With PET-OMAD-S (machine-learned potential), we obtain for Sn3P4 (space group P63/m, No. 176) an isotropic shear modulus μ (Hill approximation) of 14.58 GPa, a VRH Young's modulus of 38.72 GPa, a single-crystal elastic constant C11 of 56.45 GPa, a single-crystal elastic constant C12 of 35.25 GPa, a single-crystal elastic constant C13 of 22.43 GPa and a single-crystal elastic constant C33 of 65.12 GPa. With PET-OMat-S (machine-learned potential), we obtain for Zn4Te2SSe (space group P1, No. 1) an isotropic shear modulus μ (Hill approximation) of 24.48 GPa, a VRH Young's modulus of 63.24 GPa, a highest phonon frequency at q = 0 for the cell used in the calculation of 259.8 cm⁻¹, a total energy with respect to the Amm2-ordered phase of -1.915 meV/atom, a Poisson's ratio (Voigt–Reuss–Hill average) of 0.291 and a longitudinal acoustic velocity (polycrystalline average) of 4.042 km/s. With SevenNet-l3i5 (machine-learned potential), we obtain for HfSiC2 (space group P63mc, No. 186) an isotropic shear modulus μ (Hill approximation) of 50.61 GPa, a VRH Young's modulus of 137.3 GPa, a single-crystal elastic constant C11 of 245.4 GPa, a single-crystal elastic constant C12 of 105.9 GPa, a single-crystal elastic constant C13 of 121.4 GPa and a single-crystal elastic constant C33 of 250.5 GPa. With DFT-PBEsol, we obtain for Al3ScO6 (space group R-3, No. 148) an isotropic shear modulus μ (Hill approximation) of 115.8 GPa, a VRH Young's modulus of 288.0 GPa, a single-crystal elastic constant C11 of 420.4 GPa, a single-crystal elastic constant C12 of 128.1 GPa and a single-crystal elastic constant C13 of 74.88 GPa.